r²SCAN predicts that trigonal rubidium hexafluoroplumbate (Rb2PbF6) (P-3m1, no. 164) has a magnetic moment of 0.00 μB/atom.

r²SCAN gives LuPt2Si (Pnma) a magnetic moment of 0.00 μB/atom.

r²SCAN gives tetragonal FeNb4Si (P4/mcc, no. 124) a magnetic moment of 0.00 μB/atom.

r²SCAN predicts that L12 Al3Lu has a magnetic moment of 0.00 μB/atom.

r2SCAN+rVV10 predicts that tetragonal HgTl2GeSe4 (I-42m, no. 121) has a magnetic moment of 0.00 μB/atom.

r²SCAN gives monoclinic PtCaSi (P21/c, no. 14) a magnetic moment of 0.00 μB/atom.

PBEsol gives cubic AlTiAu2 (Fm-3m, no. 225) a magnetic moment of 0.00 μB/atom.

r²SCAN predicts that cubic NiErH3 (Pm-3m, no. 221) (remark: 4f moments left out) has a magnetic moment of 0.00 μB/atom.

r2SCAN+D4 predicts that monoclinic scandium oxyiodide (ScOI) (C2/m, no. 12) has a magnetic moment of 0.00 μB/atom.

r2SCAN+rVV10 predicts that tetragonal sodium hexafluorostannate (Na2SnF6) (P42/mnm, no. 136) has a magnetic moment of 0.00 μB/atom.

r²SCAN gives LaAgCdP2 (P3m1) a magnetic moment of 0.00 μB/atom.

r²SCAN predicts that HfBeSi (P63/mmc) has a magnetic moment of 0.00 μB/atom.

r²SCAN predicts that cubic sodium hexafluoroantimonate (NaSbF6) (Fm-3m, no. 225) has a magnetic moment of 0.00 μB/atom.

r²SCAN gives Heusler AlZrPd2 a magnetic moment of 0.00 μB/atom.

r²SCAN gives CaBeSi (P-6m2) a magnetic moment of 0.00 μB/atom.

r²SCAN predicts that cubic Al3Ga (Pm-3m, no. 221) has a magnetic moment of 0.00 μB/atom.